Simulation summary

Compound & Symmetry & System & Functional & Remark & Result \\
\hline
diamond cubic elemental silicon & Fd3̄m & interstitial Fe atom, charge +1, spin 3/2, about C3v symmetry, nucleus: Si with 4 Si at 2.33 to 2.39 Å and 1 Fe at 2.47 Å, 2.47 Å from the atom with the most spin & HSE06 hybrid DFT & the isotropic part lacks core polarization & smallest-magnitude principal value of the ²⁹Si hyperfine tensor 4.12 MHz; middle principal silicon-29 HFC value by magnitude 4.12 MHz; largest-magnitude principal value of the ²⁹Si hyperfine tensor 7.02 MHz \\
Mo_n (n = 6) on an α-cristobalite SiO₂(101) slab carrying 4.9 surface Si-CH₃ units per nm² & - & lowest heaped or upright form & r2SCAN+rVV10 & - & smallest Mo-Mo separation within the cluster 2.18 Å; nearest-neighbor distance to a surface H atom 2.17 Å; cluster charge by Bader (QTAIM) partitioning 0.21 e; total Hirshfeld spin moment of the cluster 0.0 Bohr magnetons; metal–support adhesion energy of the whole cluster, with the free cluster held in its adsorbed shape (positive if bound) 1.59 eV \\
hydroxyl-covered monoclinic HfO₂(1̄11) with OH densities of 2.3 nm⁻² (terminal) and 2.3 nm⁻² (bridging) & - & Br atom (in Br3Hf; bonded to Hf) of the adsorbed product of the step O-H* + HfBr4 → O-HfBr3* + HBr, coverage 0.76 per nm² & r2SCAN ΔSCF on r2SCAN+rVV10 geometries & not checked against measurements; the product may have lower forms & chemical shift ΔEb of the bromine 3d5/2 binding energy relative to bromine bonded to hafnium in HfBr₄ vapour -2.20 eV; initial-state Br 3d5/2 chemical shift referenced to Hf-bonded Br in the free HfBr₄ molecule -1.30 eV; Br 3d5/2 final-state shift (screening part only) vs. Hf-bonded Br in HfBr₄(g) -0.90 eV \\
bixbyite diindium trioxide & - & Ga–N defect pair (Ga_In–N_O), charge -1, on the In site with 6 O at 2.18 Å, atom: In with 1 N at 2.16 Å and 5 O at 2.16 to 2.29 Å, 2.2 Å from the defect & PBEsol ΔSCF on r2SCAN geometries & such values missed their lab check, which had only other elements & ΔEB(In 3d) relative to the same site in the perfect lattice -0.64 eV; In 3d core-level binding energy shift relative to the average over In sites in the perfect crystal -0.63 eV \\
the reaction SiHCl* → SiCl* + H* on Ru(0001) & - & - & rev-vdW-DF2 & this method missed its lab check & forward activation barrier from the adsorbed reactant 0.01 eV \\
InGaZnO₄ with an amorphous structure & - & O atom (of a hydroxyl; neighbours Zn at 1.96 Å (which has 4 O), Ga at 2.01 Å (4 O); H at 0.980 Å; 0.98 Å from the defect) at interstitial H (charge -1; as a hydroxyl; nearest metals Ga at 2.6 Å, Zn at 2.6 Å, Zn at 2.7 Å, In at 3.0 Å and Ga at 3.2 Å) & r2SCAN meta-GGA & such values missed their lab check; a learned potential made the glass; it may ionize in a larger cell; metals trap two of the electrons, and in HSE06 such forms are almost never as stable as charge +1; includes a lasting rearrangement of the glass & oxygen-17 quadrupolar coupling C_Q 6.41 MHz; quadrupole asymmetry parameter η 0.80 \\
carbon & Fd3̄m & in shear on (001) along [100], other stresses relaxed & r2SCAN meta-GGA & - & strain normal to the shear plane at 21% shear strain 3.4 %; strain normal to the shear plane at 24.5% shear strain 4.5 %; strain normal to the shear plane at 28% shear strain 5.8 % \\
Ge-terminated Si(001)-(2×1), clean apart from the reaction site, with Ge as the top atomic layer & - & reaction BH* → B* + H* (decomposition of an adsorbed fragment; the group's H moves to a surface Ge atom that is three or more bonds from its site) bridging neighbouring atoms of two dimers in one row (Ge and Ge), 2.36 nm² cell & r2SCAN+rVV10 & the reference surface relaxed to a lower form; the surface rearranged as it relaxed & E_ZPE(TS) − E_ZPE(initial state) -0.13 eV \\